DFT results

Cl4 Cs1 O1 Ta1 (space group C2)
functional: r2SCAN+rVV10 shifted to the HSE06 gap
RI (long-wavelength limit): 1.91
electronic dielectric constant: 3.64
index of refraction n for 589 nm light: 1.96
static electronic birefringence: 0.061
birefringence at 589 nm: 0.073
Abbe number: 22

Cs2 Ge3 O9 Ti1 (space group P63/m)
functional: r2SCAN shifted to the HSE06 gap
RI (long-wavelength limit): 1.81
electronic dielectric constant: 3.26
index of refraction n for 589 nm light: 1.84
static electronic birefringence: 0.067
birefringence at 589 nm: 0.075
Abbe number: 35

wurtzite ZnPo
functional: r2SCAN+rVV10 shifted to the HSE06 gap
RI (long-wavelength limit): 3.23
electronic dielectric constant: 10.5
index of refraction n for 589 nm light: 3.41
static electronic birefringence: 0.033
birefringence at 589 nm: 0.025
E_onset (direct absorption, α = 1/μm): 0.63 eV

Ag1 Co1 F6 Ni1 (space group C2/c)
functional: r2SCAN+U shifted to the HSE06 gap
RI (long-wavelength limit): 1.92
electronic dielectric constant: 3.67
index of refraction n for 589 nm light: 1.47
static electronic birefringence: 0.240
birefringence at 589 nm: 1.451
E_onset (direct absorption, α = 1/μm): 1.75 eV

Bi2 In1 Nb1 O7 (space group Imma)
functional: r2SCAN shifted to the HSE06 gap
RI (long-wavelength limit): 2.43
electronic dielectric constant: 5.91
index of refraction n for 589 nm light: 2.56
static electronic birefringence: 0.058
birefringence at 589 nm: 0.083
Abbe number: 15

Ir1 P1 Se1 (space group P21/c)
functional: r2SCAN shifted to the HSE06 gap
RI (long-wavelength limit): 3.62
electronic dielectric constant: 13.1
index of refraction n for 589 nm light: 4.20
static electronic birefringence: 0.090
birefringence at 589 nm: 0.288
E_onset (direct absorption, α = 1/μm): 2.24 eV

Cl6 K1 Np1 Pu1 (space group P-31c)
functional: r2SCAN+rVV10 shifted to the HSE06 gap
RI (long-wavelength limit): 1.98
electronic dielectric constant: 3.90
index of refraction n for 589 nm light: 1.74
static electronic birefringence: 0.513
birefringence at 589 nm: 0.447
E_onset (direct absorption, α = 1/μm): 1.43 eV

K1 O5 Si1 U1 (space group C2/c)
functional: r2SCAN+U shifted to the HSE06 gap
RI (long-wavelength limit): 1.81
electronic dielectric constant: 3.29
index of refraction n for 589 nm light: 1.85
static electronic birefringence: 0.091
birefringence at 589 nm: 0.097
Abbe number: 33

RbGd(SeO4)2 (space group C2/m)
functional: r2SCAN shifted to the HSE06 gap
RI (long-wavelength limit): 1.61
electronic dielectric constant: 2.60
index of refraction n for 589 nm light: 1.63
static electronic birefringence: 0.028
birefringence at 589 nm: 0.029
Abbe number: 53

Ac1 F2 I1 (space group P-3m1)
functional: r2SCAN+rVV10 shifted to the HSE06 gap
RI (long-wavelength limit): 1.89
electronic dielectric constant: 3.57
index of refraction n for 589 nm light: 1.93
static electronic birefringence: 0.018
birefringence at 589 nm: 0.017
Abbe number: 32

B2 H2 Mg2 O6 (space group P21/c)
functional: r2SCAN shifted to the HSE06 gap
RI (long-wavelength limit): 1.60
electronic dielectric constant: 2.58
index of refraction n for 589 nm light: 1.62
static electronic birefringence: 0.069
birefringence at 589 nm: 0.071
Abbe number: 83
measured: refractive index 1.649 (szaibelyite, at 589 nm, single value)

H5 Mn1 Rb3 (space group I4/mcm)
functional: r2SCAN shifted to the HSE06 gap
RI (long-wavelength limit): 1.66
electronic dielectric constant: 2.76
index of refraction n for 589 nm light: 1.71
static electronic birefringence: 0.010
birefringence at 589 nm: 0.009
Abbe number: 20

Na2 O6 Pt2 Zn1 (space group C2/m)
functional: r2SCAN shifted to the HSE06 gap
RI (long-wavelength limit): 2.17
electronic dielectric constant: 4.70
index of refraction n for 589 nm light: 2.25
static electronic birefringence: 0.295
birefringence at 589 nm: 0.337
Abbe number: 20

Br4 I1 Na1 (space group C2/c)
functional: r2SCAN+rVV10 shifted to the HSE06 gap
RI (long-wavelength limit): 2.24
electronic dielectric constant: 5.00
index of refraction n for 589 nm light: 2.47
static electronic birefringence: 0.863
birefringence at 589 nm: 1.155
E_onset (direct absorption, α = 1/μm): 2.84 eV

Cr1 Cs1 O7 P2 (space group P21/c)
functional: r2SCAN+U shifted to the HSE06 gap
RI (long-wavelength limit): 1.68
electronic dielectric constant: 2.82
index of refraction n for 589 nm light: 1.70
static electronic birefringence: 0.024
birefringence at 589 nm: 0.027
Abbe number: 54

C13H13F3O3S (space group Cc)
functional: r2SCAN+rVV10 shifted to the HSE06 gap
RI (long-wavelength limit): 1.65
electronic dielectric constant: 2.73
index of refraction n for 589 nm light: 1.68
static electronic birefringence: 0.192
birefringence at 589 nm: 0.214
Abbe number: 30